formula	space group	case	functional	remark	result
TbCuS2	P21/c	-	HSE06	4f levels left out	calculated electronic band gap 2.17 eV
AgPHSF	P21/c	-	r2SCAN	-	mass density 3.66 g/cm3; energy relative to competing phases 58 meV per atom; atomisation energy per atom 3.25 eV/atom
InIr(BO3)2	R-3	-	r2SCAN	-	total magnetic moment per atom 0.00 Bohr magnetons per atom
SrHo2Te4	Pnma	-	r²SCAN+rVV10	-	heat of formation -1.77 eV/atom
MgTi36SnSi16N18	P-6m2	-	r2SCAN	-	bulk elastic modulus 187 GPa
TiTaWC3	Cmcm	-	r2SCAN	-	modulus of elasticity in shear 230 GPa; Young's modulus 561 GPa
Mn4Ni5Al3	P3m1	neutral Mn-site vacancy, Mn-rich limit	r2SCAN	-	defect formation energy 0.00 eV
Bi2CuHf4S11Cl	P21/m	-	PBEsol	-	cell volume per atom 22.8 Å³/atom
SnBi4Po7	P-3m1	-	rev-vdW-DF2	-	mass density 9.15 g/cm3; energy relative to competing phases 3 meV per atom
Mg16IrAs7N24	Pm	-	r²SCANh	-	total magnetic moment per atom 0.00 Bohr magnetons per atom
Nb2Mo2O11	P-1	interstitial Li atom	r2SCAN	may include the filling of a band	single-atom lithium binding energy in the host 2.72 eV; insertion voltage for a single Li atom 2.72 V
ZnSc3GaAl2O10	C2/c	-	r2SCAN	-	mass density 4.40 g/cm3; atomisation energy per atom 6.22 eV/atom